First-principles data

| Crystal | Case | Theory | Remark | E_seg at the most stable site (reference: most stable site in bulk Ir, negative = bound) [eV] |
|---|---|---|---|---|
| N-decorated Σ5(001) twist GB in fcc-Ir | segregant areal density 1.35 nm^-2 | PBEsol | the same calculation in r2SCAN missed its lab check | -1.70 |